Computed values

## La₄Cu₃RhO₁₂ (P2₁/c)
r²SCAN results
net magnetic moment: 0.0 μB/atom

## Tl₂Pd₃Se₄ (Fmmm)
r2SCAN+rVV10 results
net magnetic moment: 0.0 μB/atom

## ScHfTi₂N₄ (R3m)
r²SCAN results
net magnetic moment: 0.0 μB/atom

## Ti4Au2SiC2 (P63/mmc)
r²SCAN results
net magnetic moment: 0.0 μB/atom

## NaV11S2 (P4/mmm)
r²SCAN results
net magnetic moment: 0.0 μB/atom

## La₁₅AgO₂₄ (I4/m)
r²SCAN results
net magnetic moment: 0.0 μB/atom

## Ni₂Pt (P2/m)
r²SCAN results
net magnetic moment: 0.7 μB/atom

## Ge₂Si₁₁ (Pnma)
HSE06 results
net magnetic moment: 0.0 μB/atom

## K₂MgNiCu₃F₂ (P4/nmm)
r²SCAN results
net magnetic moment: 0.0 μB/atom

## indium mononitride
HSE06 results
net magnetic moment: 0.0 μB/atom

## TlTi4V2O4N4 (P21)
r²SCAN results
net magnetic moment: 0.0 μB/atom

## Y7Pd2Au (Cmc21)
BEEF-vdW results
net magnetic moment: 0.3 μB/atom

## AcRhSi₃ (P4/nmm)
r²SCAN results
net magnetic moment: 0.0 μB/atom

## AlZr3GeSiSe3 (Pm)
r²SCAN results
net magnetic moment: 0.0 μB/atom

## ordered Mg₀.₅Zn₀.₅S (I4̄2d)
r²SCAN results
net magnetic moment: 0.0 μB/atom

## Pd₂WTe₆ (P3̄1m)
rev-vdW-DF2 results
remark: the magnetic order is undecided
net magnetic moment: 0.1 μB/atom

## Lu2PaNpO8 (I-4m2)
HSE06 results
remark: the magnetic order is undecided
net magnetic moment: 0.2 μB/atom

## V2GaB2 (Cmmm)
PBEsol results
net magnetic moment: 0.0 μB/atom

## K15In7Ir8O30 (C2/m)
r²SCAN results
net magnetic moment: 0.0 μB/atom

## CaBAsO₅ (P2₁/c)
r²SCAN results
net magnetic moment: 0.0 μB/atom

## CrB-type yttrium monosilicide (Cmcm)
r2SCAN+rVV10 results
net magnetic moment: 0.0 μB/atom

## PdMo₂O₈ (Pnnm)
HSE06 results
net magnetic moment: 0.0 μB/atom

## Li₄Fe₃CrO₈ (Pmma)
r2SCAN+U results
net magnetic moment: 0.8 μB/atom

## moly disilicide (Pnma)
r²SCAN results
net magnetic moment: 0.0 μB/atom